Computed values

With HSEsol, we obtain for the NiB (110) surface [I4₁/amd, #141] (5.2 Å film) (remark: doubtful: it includes the strain energy of another functional's geometry) a surface energy γ of 2.05 J m-2.